Calculated properties

Calculations on interstitial iron in wurtzite ZnO (P63mc, No. 186) (1 × 10^20 defects per cm^3, each with charge +2 and 4 unpaired electrons, no phonon scattering by free carriers) with r2SCAN + T-matrix and Boltzmann transport (remark: this method missed its lab check on dopants that give free carriers; the defect's scattering is probably a little low; leaves out scattering by the defect's spin or reorientation) yield an average inverse relaxation time for phonon-defect scattering at 1.5 THz of 27 ns⁻¹, an average inverse relaxation time for phonon-defect scattering at 2 THz of 51 ns⁻¹, an average inverse relaxation time for phonon-defect scattering at 3 THz of 95 ns⁻¹ and an average inverse relaxation time for phonon-defect scattering at 4 THz of 100 ns⁻¹.

Calculations on P trapped at a vacancy of Ti in TiSi2 (Cmcm) (P next to 8 Si) with r²SCAN yield a closest P-Si contact of 2.30 Å and a P offset from the closest perfect-lattice Ti position (a vacancy) of 0.72 Å.

Calculations on a surface Si atom (bonded to H and 3 Si; 2.9 Å below the adsorbate-free surface's top heavy atom) beside reacted HI (split into I (on Si) and H (on Si)) on Si(100)-(2×1), with one OH and one H on each dimer, and every OH on the same side of the row (coverage 0.85 per nm²) with HSE06 ΔSCF on r2SCAN+rVV10 geometries (remark: its lab check passed, but had no case like this; the surface is metastable, as it has a lower form; other products may be lower) yield a Si 2p3/2 core-level binding energy (CLBE, from the surface's pre-adsorption vacuum level, aligned to one measured peak) of 103.68 eV and a ΔBE(Si 2p3/2) vs. the substrate peak of 0.00 eV.

With r2SCAN+rVV10, we obtain for polar o-ZrO2 with 6.25% of the cations replaced by Sn ((111) layer strained biaxially by 0%, random alloy modelled by a single Zr30Sn2O64 SQS, no domain walls, long axis as 1 and polarization direction as 3, fluorite taken as the nonpolar reference) (remark: not checked against measurements) a piezoelectric tensor component e33 of -2.09 C/m², a piezoelectric tensor component e31 of -2.42 C/m², a piezoelectric tensor component e32 of -2.18 C/m², a piezoelectric tensor component e15 of -0.37 C/m² and a piezoelectric tensor component e24 of 0.61 C/m².

With rev-vdW-DF2, we obtain for an ordered monolayer of the phosphonic acid C6H2F5O3P (R-PO(OH)2 → RPO3H* + ½ H2, R = pentafluorophenyl) on pristine (111) facet of Al (2.9 molecules/nm², 1 per cell) (remark: this kind of calculation missed its lab check) a SAM thickness (uncoated surface's top atom to molecules' top atom, H atoms excluded) of 7.7 Å.

With binary-encounter-Bethe (BEB) theory on G0W0 levels//ωB97X-D3(BJ), we obtain for gaseous HfOBr (name: bromooxohafnium) (remark: not checked against measurements) a maximum total electron ionization cross section σ_max of 10.9 Å² and an E(σ_max) for electron-impact ionization of 66 eV.

With CCSD(T)//ωB97X-D3(BJ), we obtain for gaseous AlCl3(PMe3) (name: trichloro(trimethylphosphine)aluminium) (remark: not checked against measurements; the ion is at best metastable) a VDE of the anion (dissociated into weakly bound fragments) of 2.83 eV.

Calculations on interstitial bromine in Ru2Al3 (I4/mmm, No. 139) (P_HBr = P_H2 = 1 bar, solid solution only, compounds not considered) with r2SCAN+rVV10 on rescaled r2SCAN geometries (remark: not checked against measurements; the small cell strains the interstitial, raising its energy) yield a base-10 logarithm of the solid solubility of bromine at 100 °C in atoms per matrix atom of -96.6, a base-10 logarithm of the solid solubility of bromine at 400 °C in atoms per matrix atom of -56.2 and a base-10 logarithm of the solid solubility of bromine at 800 °C in atoms per matrix atom of -37.5.